Calculated properties

| Compound | Symmetry | Method | Result |
|---|---|---|---|
| La₂NiCuZn₂ | Pmc2₁ | PBE | formation energy -0.34 eV atom⁻¹ |
| ScTaNi2Sn2 | P-4m2 | r²SCAN | net magnetic moment μ 0.00 μ_B/atom |